Simulation summary

When the point defect v_{Cu}^0 in AgCu2Cl4 (P-42m, no. 111) (cell size N_atoms = 28) is calculated with HSE06, the net spin moment of the cell is 5 μB. When the point defect Na_{Cd}^0 in Na2CdGeSe4 (I-4, no. 82) (cell size N_atoms = 32) is calculated with SCAN+rVV10, the net spin moment of the cell is 1 μB and the largest spin moment on one atom is 0.067 μB. When the point defect v_{O}^0 (site 4 of 4) in La3CuO6 (Cmc21, no. 36) (cell size N_atoms = 40) is calculated with r²SCAN+rVV10, the net spin moment of the cell is 6 μB and the largest spin moment on one atom is 0.891 μB. When the point defect Sn_{As} in BaZrAs2O8 (C2/m, no. 12) (1 of 8 replaced) is calculated with BEEF-vdW, the net spin moment of the cell is 1.002 μB and the largest spin moment on one atom is 0.626 μB.